1. cubic Ni-Al compound Ni₃Al [Pm3̄m], vacancies created by randomly removing Ni atoms, 12.0 per 100 lattice sites, or 16% of the Ni sites, begun with parallel moments, atoms at rest, averaged over directions, two spin channels in parallel: PBEsol + Kubo-Greenwood (remark: spin mixing could raise it; spin-orbit coupling, which is left out, would probably raise it; any ferromagnetism of this host is weak, and may not be real; a cell changed shape, which a film might not allow) residual (zero-temperature) resistivity 68.5 μΩ cm, ρ_res/c (c = defect concentration) 5.7 μΩ cm per % of sites
2. cubic Al [Fm3̄m], randomly distributed substitutional W on Al sites, 2.9 per 100 lattice sites, atoms at rest, averaged over directions: r²SCAN + Kubo-Greenwood on PBEsol geometries residual (zero-temperature) resistivity 20.8 μΩ cm, ρ_res/c (c = defect concentration) 7.2 μΩ cm per % of sites
3. cubic cobalt silicide CoSi₂ [Fm3̄m], randomly distributed substitutional F on Co sites, 2.9 per 100 lattice sites, or 9% of the Co sites, atoms at rest, averaged over directions: r²SCAN + Kubo-Greenwood on PBEsol geometries (remark: many defects may have changed form on relaxing; not fully relaxed) residual (zero-temperature) resistivity 74.0 μΩ cm, ρ_res/c (c = defect concentration) 26 μΩ cm per % of sites
4. TiSi2 [Fddd], randomly placed Ta atoms on Ti sites, 2.9 per 100 lattice sites, or 9% of the Ti sites, atoms at rest, averaged over directions: r²SCAN + Kubo-Greenwood on PBEsol geometries (remark: the extrapolation to zero broadening is over 20% unsure; may be somewhat high, as the method gives the perfect crystal a resistivity too) residual (zero-temperature) resistivity 4.2 μΩ cm, ρ_res/c (c = defect concentration) 1.5 μΩ cm per % of sites
5. orthorhombic nickel silicide NiSi [Pnma], randomly distributed substitutional Ag on Ni sites, 3.1 per 100 lattice sites, or 6% of the Ni sites, atoms at rest, averaged over directions: LDA + Kubo-Greenwood on PBEsol geometries (remark: the extrapolation to zero broadening is over 20% unsure; may be somewhat high, as the method gives the perfect crystal a resistivity too) residual (zero-temperature) resistivity 5.4 μΩ cm, ρ_res/c (c = defect concentration) 1.7 μΩ cm per % of sites
6. cubic Cu [Fm3̄m], randomly distributed substitutional Pd on Cu sites, 5.8 per 100 lattice sites, atoms at rest, averaged over directions: r²SCAN + Kubo-Greenwood on PBEsol geometries residual (zero-temperature) resistivity 4.1 μΩ cm, ρ_res/c (c = defect concentration) 0.71 μΩ cm per % of sites
7. cubic Al-Sc compound Al₃Sc [Pm3̄m], randomly distributed substitutional Nb on Sc sites, 12.0 per 100 lattice sites, or 48% of the Sc sites, atoms at rest, averaged over directions: LDA + Kubo-Greenwood on PBEsol geometries residual (zero-temperature) resistivity 42.0 μΩ cm, ρ_res/c (c = defect concentration) 3.5 μΩ cm per % of sites
8. cubic Rh [Fm3̄m], randomly distributed substitutional Ir on Rh sites, 5.8 per 100 lattice sites, atoms at rest, averaged over directions: LDA + Kubo-Greenwood on PBEsol geometries (remark: the extrapolation to zero broadening is over 20% unsure; may be somewhat high, as the method gives the perfect crystal a resistivity too; spin-orbit coupling, which is left out, would probably raise it) residual (zero-temperature) resistivity 1.2 μΩ cm, ρ_res/c (c = defect concentration) 0.21 μΩ cm per % of sites
9. cubic zirconium nitride ZrN [Fm3̄m], randomly distributed substitutional Ti on Zr sites, 12.0 per 100 lattice sites, or 24% of the Zr sites, atoms at rest, averaged over directions: r²SCAN + Kubo-Greenwood on PBEsol geometries residual (zero-temperature) resistivity 4.9 μΩ cm, ρ_res/c (c = defect concentration) 0.41 μΩ cm per % of sites
10. hexagonal Ru [P6₃/mmc], randomly distributed substitutional Ta on Ru sites, 3.1 per 100 lattice sites, atoms at rest, averaged over directions: r²SCAN + Kubo-Greenwood on PBEsol geometries residual (zero-temperature) resistivity 8.5 μΩ cm, ρ_res/c (c = defect concentration) 2.7 μΩ cm per % of sites